{"formula": "monoclinic Ge2BiSb3Te8", "sg": "Pm, no. 6", "xc": "r2SCAN", "shortest distance from Te to its first shell of neighbours [Å]": 2.722, "longest distance from Te to its first shell of neighbours [Å]": 3.911}
{"formula": "monoclinic Ge2SeTe", "sg": "Cm, no. 8", "xc": "r2SCAN", "shortest distance from Te to its first shell of neighbours [Å]": 2.779, "longest distance from Te to its first shell of neighbours [Å]": 3.408}